Q: What does DFT (r2SCAN) give for a free-standing (110) slab, 0.76 nm thick, of nickel disilicide (Fm-3m, no. 225) (4 atomic layers, 300 K, current along [001]) (remark: not checked against measurements)?
A: The ballistic conductance per width is 4.84 G₀/nm, the ballistic conductance per cross-sectional area is 0.492 ×10¹⁵ S/m², the ratio to the bulk's ballistic conductance per area is 0.942 and the ratio to the bulk's conductivity (at the same constant relaxation time) is 0.880.

Task: estimate the PBEsol on rescaled r²SCAN geometries result for a free-standing (111) slab, 3.07 nm thick, of cobalt disilicide (Fm-3m, no. 225) (30 atomic layers, both faces Si-terminated and cut 0.77 Å above the next Co layer, with 8.2 N atoms/nm² adsorbed in an ordered layer on the top face, 300 K, current along [1-21]) (remark: not checked against measurements).
Answer: ballistic conductance per width 27.9 G₀/nm, ballistic conductance per cross-sectional area 0.704 ×10¹⁵ S/m², ratio to the bulk's ballistic conductance per area 0.860, ratio to the bulk's conductivity (at the same constant relaxation time) 0.653 and ratio to the clean film's ballistic conductance (along the same crystal direction) 0.924

Q: What does PBEsol + non-self-consistent spin-orbit coupling on rescaled r²SCAN geometries give for a free-standing (100) slab, 1.16 nm thick, of iridium (Fm-3m, no. 225) (6 atomic layers, with 6.7 H atoms/nm² adsorbed in an ordered layer on the top face, 300 K, current along [001]) (remark: not checked against measurements)?
A: The ballistic conductance per width is 19.1 G₀/nm, the ballistic conductance per cross-sectional area is 1.29 ×10¹⁵ S/m², the ratio to the bulk's ballistic conductance per area is 0.660, the ratio to the bulk's conductivity (at the same constant relaxation time) is 0.430 and the ratio to the clean film's ballistic conductance (along the same crystal direction) is 0.843.

Q: What does PBEsol + non-self-consistent spin-orbit coupling on rescaled r²SCAN geometries give for a free-standing 0.68 nm thick (110) film of WSi2 (I4/mmm) (3 atomic layers, with 5.6 N atoms/nm² adsorbed in an ordered layer on the top face, 300 K, current along [1-10]) (remark: not checked against measurements)?
A: The ballistic conductance per width is 5.52 G₀/nm, the ballistic conductance per cross-sectional area is 0.628 ×10¹⁵ S/m², the ratio to the bulk's ballistic conductance per area is 4.76, the ratio to the bulk's conductivity (at the same constant relaxation time) is 1.94 and the ratio to the clean film's ballistic conductance (along the same crystal direction) is 0.845.

Task: estimate the PBEsol on rescaled r²SCAN geometries result for a free-standing 0.76 nm thick (110) film of Cu (Fm-3m) (6 atomic layers, with 5.5 Cl atoms/nm² adsorbed in an ordered layer on the top face, 300 K, current along [001]) (remark: not checked against measurements).
Answer: ballistic conductance per width 8.26 G₀/nm, ballistic conductance per cross-sectional area 0.846 ×10¹⁵ S/m², ratio to the bulk's ballistic conductance per area 0.757, ratio to the bulk's conductivity (at the same constant relaxation time) 0.572 and ratio to the clean film's ballistic conductance (along the same crystal direction) 0.799

Q: What does DFT (r2SCAN) give for a free-standing (110) slab, 0.67 nm thick, of molybdenum (Im-3m, no. 229) (3 atomic layers, with 7.1 N atoms/nm² adsorbed in an ordered layer on the top face, 300 K, current along [1-1-1]) (remark: not checked against measurements)?
A: The ballistic conductance per width (Fermi level shifted by -0.2 eV) is 9.07 G₀/nm, the ballistic conductance per width (Fermi level shifted by -0.1 eV) is 8.65 G₀/nm, the ballistic conductance per width (Fermi level shifted by +0.1 eV) is 8.40 G₀/nm and the ballistic conductance per width (Fermi level shifted by +0.2 eV) is 8.66 G₀/nm.

Task: estimate the PBEsol on rescaled r²SCAN geometries result for a free-standing (100) slab, 0.19 nm thick, of metallic rhodium (Fm-3m, no. 225) (1 atomic layer, 300 K, current along [001]) (remark: not checked against measurements).
Answer: ballistic conductance per width (Fermi level shifted by -0.2 eV) 7.94 G₀/nm, ballistic conductance per width (Fermi level shifted by -0.1 eV) 7.53 G₀/nm, ballistic conductance per width (Fermi level shifted by +0.1 eV) 7.09 G₀/nm and ballistic conductance per width (Fermi level shifted by +0.2 eV) 6.78 G₀/nm

Q: What does PBEsol on rescaled r²SCAN geometries give for a free-standing (100) slab, 1.04 nm thick, of ruthenium monoaluminide (Pm-3m, no. 221) (7 atomic layers, both faces Al-terminated, with 5.6 O atoms/nm² adsorbed in an ordered layer on the top face, 300 K, current along [011]) (remark: not checked against measurements)?
A: The ballistic conductance per width is 9.66 G₀/nm, the ballistic conductance per cross-sectional area is 0.719 ×10¹⁵ S/m², the ratio to the bulk's ballistic conductance per area is 0.524, the ratio to the bulk's conductivity (at the same constant relaxation time) is 0.472 and the ratio to the clean film's ballistic conductance (along the same crystal direction) is 0.920.